| Crystal | Symmetry | Functional | Result |
|---|---|---|---|
| molybdenum monoarsenide | P-6m2, hexagonal | r²SCAN | elongation of the equilibrium shape 1.05; flatness of the equilibrium shape 1; share of the equilibrium shape on its main form of face 63 %; mean surface energy of the equilibrium shape 1.648 J/m²; formation energy of a 5 nm particle -0.061 eV per atom; sphericity of the equilibrium shape 0.95 |
| Sr2CuCrO3S | P4/nmm, tetragonal | r2SCAN+rVV10 | elongation of the equilibrium shape 1; flatness of the equilibrium shape 1.22; mean surface energy of the equilibrium shape 1.08 J/m²; formation energy of a 5 nm particle -2.214 eV per atom |
| MnCo3Si4 | R3, rhombohedral | r²SCAN | elongation of the equilibrium shape 1; flatness of the equilibrium shape 1.06; mean surface energy of the equilibrium shape 1.987 J/m²; formation energy of a 5 nm particle -0.248 eV per atom; sphericity of the equilibrium shape 0.96 |
| Sc2ZnN | Cmcm, orthorhombic | r²SCAN | elongation of the equilibrium shape 1.11; flatness of the equilibrium shape 1.02; share of the equilibrium shape on its main form of face 48 %; mean surface energy of the equilibrium shape 1.46 J/m²; formation energy of a 5 nm particle -1.054 eV per atom; sphericity of the equilibrium shape 0.90 |
| Li6Mg | R-3 | r2SCAN+rVV10 | elongation of the equilibrium shape 1.07; flatness of the equilibrium shape 1; share of the equilibrium shape on its main form of face 18 %; mean surface energy of the equilibrium shape 0.60 J/m²; formation energy of a 5 nm particle 0.088 eV per atom; sphericity of the equilibrium shape 0.97 |
| YZr4N6 | Cmcm, orthorhombic | r2SCAN+rVV10 | elongation of the equilibrium shape 1.06; flatness of the equilibrium shape 1.04; share of the equilibrium shape on its main form of face 41 %; mean surface energy of the equilibrium shape 1.994 J/m²; formation energy of a 5 nm particle -1.778 eV per atom |
| Heusler ScCu2Al | - | r²SCAN | elongation of the equilibrium shape 1; flatness of the equilibrium shape 1; share of the equilibrium shape on its main form of face 49 %; mean surface energy of the equilibrium shape 1.661 J/m²; formation energy of a 5 nm particle -0.247 eV per atom; sphericity of the equilibrium shape 0.97 |
| La-4310 | Cmce, orthorhombic | r²SCAN | elongation of the equilibrium shape 1.03; flatness of the equilibrium shape 1.23; share of the equilibrium shape on its main form of face 37 %; mean surface energy of the equilibrium shape 1.229 J/m²; formation energy of a 5 nm particle -2.574 eV per atom; sphericity of the equilibrium shape 0.95 |